Calculated properties

Calculations on the reaction Ti(N(CH3)2)3(Cp)* → Ti(CH3NCH2)(N(CH3)2)2(Cp)* + H* on Si/Ti-terminated C54-TiSi2(131) (axes a < b < c) with optB88-vdW//rev-vdW-DF2 (remark: the same calculation in rev-vdW-DF2 missed its lab check; the barrier may be too low, as DFT didn't follow the whole path) yield an energy of the activated complex relative to the reactant in the gas phase of -1.07 eV.